[PET-OMat-S (machine-learned potential)] Nb4 Ni5 Ru1 Ti2 (I4mm): shear modulus (Hill average) = 45.47 GPa, Young's modulus (Hill average) = 125.7 GPa, highest zone-centre vibration of the computed cell = 321.2 cm⁻¹, Poisson's ratio (Hill average) = 0.382, longitudinal speed of sound in a polycrystal = 5.359 km/s, transverse speed of sound in a polycrystal = 2.341 km/s